DFT results

hybrid DFT (HSE06) gives Ti₂AlCuO₆ (R3) (biaxially strained by -2.25% in the (0001) plane) a calculated minimum direct band gap of 2.209 eV.

DFT (r2SCAN) gives ZnMg₂O₃ (P3̄m1) (-0.8% [11̄00] uniaxial strain) a calculated minimum direct band gap of 3.970 eV.

DFT (r2SCAN) gives BeLiP (P4/nmm) a calculated minimum direct band gap of 1.978 eV.

WC predicts that a 2D sheet of tungsten(IV) sulfide (biaxial strain ε_∥ = +2%) has a calculated minimum direct band gap of 1.641 eV.